Calculated properties

SOGGA gives a neutral native mercury interstitial in Ca<sub>2</sub>HgBr<sub>6</sub> (calcium mercury bromide) [#12] (27-atom host supercell, chemical potentials taken from the elemental phases) (remark: doubtful: it includes the strain energy of another functional's geometry) a formation energy E<sub>f</sub> of 0.8 eV.